Computed values

Formula  Case  Functional  Remark  Result
SiO<sub>2</sub> in a low-density amorphous state  one Kr atom  PBE0-D3(BJ) on r²SCAN+rVV10 geometries  not checked against measurements; the glass is a bond-switching model  ΔE<sub>sol</sub> (free gas → lowest-energy site, negative if exothermic, median over 5 cells) -0.29 eV
amorphous-phase Si<sub>4</sub>O<sub>5</sub>N<sub>2</sub>  one CH4 molecule  PBE0-D3(BJ) on r²SCAN+rVV10 geometries  not checked against measurements; a learned potential made the glass  ΔE<sub>sol</sub> (free gas → lowest-energy site, negative if exothermic, median over 5 cells) -0.10 eV
amorphous organosilicate dielectric (SiCOH) averaging 0.33 methyl groups per silicon atom (simulated as Si<sub>30</sub>C<sub>10</sub>O<sub>55</sub>H<sub>30</sub>)  one He atom  r²SCAN+rVV10  not checked against measurements; the glass is a bond-switching model  ΔE<sub>sol</sub> (free gas → lowest-energy site, negative if exothermic, median over 5 cells) -0.03 eV; ΔE<sub>sol</sub> with ZPE (most stable site, relative to the free gas, < 0 if bound, median of 5 cells) -0.02 eV
Si<sub>36</sub>N<sub>22</sub>C<sub>28</sub>H<sub>54</sub> model of a-SiCN:H at 39 at% H  one CH4 molecule  rev-vdW-DF2 on r²SCAN+rVV10 geometries  not checked against measurements; the glass is a bond-switching model  ΔE<sub>sol</sub> (free gas → lowest-energy site, negative if exothermic, median over 5 cells) -0.28 eV
porous organosilicate glass (SiCOH) with a CH3:Si ratio of 2:3 (Si<sub>27</sub>C<sub>18</sub>O<sub>45</sub>H<sub>54</sub> model)  one CO molecule  r²SCAN on r²SCAN+rVV10 geometries  not checked against measurements; the glass is a bond-switching model  ΔE<sub>sol</sub> (free gas → lowest-energy site, negative if exothermic, median over 5 cells) -0.07 eV
amorphous silicon oxyfluoride (SiOF) whose F atomic fraction is 7% (represented by Si<sub>36</sub>F<sub>8</sub>O<sub>68</sub>)  one Ne atom  PBE0-D3(BJ) on r²SCAN+rVV10 geometries  not checked against measurements; the glass is a bond-switching model  ΔE<sub>sol</sub> (free gas → lowest-energy site, negative if exothermic, median over 5 cells) -0.08 eV
Si<sub>46</sub>N<sub>32</sub>C<sub>26</sub>H<sub>28</sub> model of a-SiCN:H at 21 at% H  one HF molecule  r²SCAN+rVV10  not checked against measurements; the glass is a bond-switching model; for the intact gas, which may also react with the glass  ΔE<sub>sol</sub> (free gas → lowest-energy site, negative if exothermic, median over 5 cells) -0.78 eV; ΔE<sub>sol</sub> with ZPE (most stable site, relative to the free gas, < 0 if bound, median of 5 cells) -0.72 eV